Calculated properties

gas-phase oxidative addition of N2H4 to Ni(CO)3 to form Ni(NH2)2(CO)3 by PBE0-D3(BJ) on a saddle from the learned potential OrbMol-v2 (remark: not checked against measurements; DFT didn't confirm this saddle) => transition-state electronic energy relative to the separated reactants, triplet path 246.3 kJ/mol
formation of NiOCl2 and N2 from NiCl2 and N2O by gas-phase O-atom transfer by PW6B95-D3(BJ) on a saddle from the learned potential OrbMol-v2 (remark: not checked against measurements; DFT didn't confirm this saddle; a far lower saddle may exist) => transition-state electronic energy relative to the separated reactants, triplet path 192.8 kJ/mol
gas-phase ligand exchange Ir(hfac)(CO)2 + Si2H6 → IrH(CO)2 + CF3C(O)CHC(CF3)OSiH2SiH3, hfac: hexafluoroacetylacetonate by r2SCAN-D4 on a saddle from the learned potential OrbMol-v2 (remark: not checked against measurements; DFT didn't confirm this saddle) => E_el(TS) − E_el(separated reactants) for singlet step 2 of 2 97.2 kJ/mol
gas-phase insertion Ru(CH3)Cp(CO)2 + SiCl2 → Ru(SiCl2CH3)Cp(CO)2 by ωB97M-V on a saddle from the learned potential OrbMol-v2 (remark: not checked against measurements; DFT didn't confirm this saddle) => E_el(TS) − ΣE_el(isolated reactants) for the singlet path 77.8 kJ/mol